DFT results

r2SCAN+rVV10 run on LaPd₃ (100) (Pm-3m)/Rb₂S₅ (001) (P2₁2₁2₁) interface (remark: this method failed a lab check: work of separation) finished: work of separation = 2.56 J m-2
r2SCAN+rVV10 run on HfZrO₄ (001) (P-1) [baddeleyite (001)]/Ca₂ZnN₂ (001) (I4/mmm) interface finished: work of separation = 1.73 J m-2, minimum atom–atom distance between film and substrate = 2.22 Å, dipole potential step across the interface = 3.05 eV
r2SCAN+rVV10 run on Se (10-10) (P3₁21)/MnF₂ (100) (P4₂/mnm) interface finished: work of separation = 0.347 J m-2, minimum atom–atom distance between film and substrate = 2.93 Å, dipole potential step across the interface = -0.884 eV
r2SCAN+rVV10 run on Cmcm Sr2Ta2O7(010) on Fd-3m Si(110), fit 2 finished: work of separation = 1.23 J m-2, minimum atom–atom distance between film and substrate = 1.78 Å, dipole potential step across the interface = -1.38 eV
r2SCAN+rVV10 run on I4/mmm WSi2(001) on Pnma PdGe(111) finished: work of separation = 2.78 J m-2, minimum atom–atom distance between film and substrate = 2.29 Å, contact potential difference Φ(WSi₂) − Φ(PdGe) = 0.0353 eV
r2SCAN+rVV10 run on C (0001) (P6₃/mmc)/BaS (100) (Fm-3m) interface (remark: this method failed a lab check: work of separation) finished: work of separation = 0.318 J m-2
r2SCAN+rVV10 run on P63/mmc MoTe2(0001) on Fm-3m PbTe(111) finished: work of separation = 0.296 J m-2, minimum atom–atom distance between film and substrate = 3.44 Å, dipole potential step across the interface = 0.0144 eV
r2SCAN+rVV10 run on TiGa₃ (101) (I4/mmm)/As (0001) (R-3m) interface finished: work of separation = 1.31 J m-2, minimum atom–atom distance between film and substrate = 2.44 Å, contact potential difference Φ(TiGa₃) − Φ(As) = -0.0219 eV
r2SCAN+rVV10 run on BP (110) (F-43m)/CdSe (110) (F-43m) interface finished: work of separation = 0.650 J m-2, minimum atom–atom distance between film and substrate = 2.06 Å, dipole potential step across the interface = 0.0561 eV
r2SCAN+rVV10 run on NbRh₃ (111) (Pm-3m)/In₂Si₂O₇ (110) (C2/m) interface (remark: this method failed a lab check: work of separation) finished: work of separation = 2.07 J m-2
r2SCAN+rVV10 run on Pt₂Si (101) (I4/mmm)/IrO₂ (101) (P4₂/mnm) interface finished: work of separation = 1.87 J m-2, minimum atom–atom distance between film and substrate = 1.67 Å, contact potential difference Φ(Pt₂Si) − Φ(IrO₂) = -0.352 eV
r2SCAN+rVV10 run on Pm-3m YPt3(100) on Fm-3m LaTe(100) finished: work of separation = 2.82 J m-2, minimum atom–atom distance between film and substrate = 2.65 Å, contact potential difference Φ(YPt₃) − Φ(LaTe) = 2.53 eV
r2SCAN+rVV10 run on Sr₂PdO₃ (001) (Immm)/BN (110) (F-43m) interface finished: work of separation = 0.817 J m-2, minimum atom–atom distance between film and substrate = 2.59 Å, dipole potential step across the interface = -1.69 eV
r2SCAN+rVV10 run on SrP (10-10) (P-62m)/Ge (100) (Fd-3m) interface finished: work of separation = 1.67 J m-2, minimum atom–atom distance between film and substrate = 2.36 Å, dipole potential step across the interface = -1.92 eV
r2SCAN+rVV10 run on ThRh₃ (110) (Pm-3m)/CsCl (110) (Pm-3m) interface (remark: this method failed a lab check: work of separation) finished: work of separation = 0.903 J m-2
r2SCAN+rVV10 run on YPt₃ (100) (Pm-3m)/Rh (100) (Fm-3m) interface, coincidence cell 2 finished: work of separation = 4.37 J m-2, minimum atom–atom distance between film and substrate = 2.59 Å, contact potential difference Φ(YPt₃) − Φ(Rh) = 0.0838 eV